Compound & Space group & Method & Result \\
\hline
Hf$_4$ZnPN$_2$ & No. 187 & r²SCAN & unscreened plasma energy of free electrons 3.36 eV; least unscreened plasma energy over polarisations 2.74 eV; lowest plasmon 17.79 eV; sunlight absorbed by an opaque piece 44 %; daylight through a 10 nm film 25 %; width of hyperbolic range 0.00 eV \\
KRhGeO$_4$ & No. 74 & r2SCAN shifted to the HSE06 gap & refractive index at 589 nm (along a) 2.07; refractive index at 589 nm (along b) 2.46; refractive index at 589 nm (along c) 2.15 \\
Sc$_5$GeS$_5$ & No. 12 & r²SCAN & reflectance (450 nm) 29 %; reflectance (550 nm) 29 %; reflectance (633 nm) 31 %; reflectance (650 nm) 32 % \\
AgSn5As4 & I4/mmm & r²SCAN & resistivity times mean free path along worst axis 27.1 ×10⁻¹⁶ Ω m² \\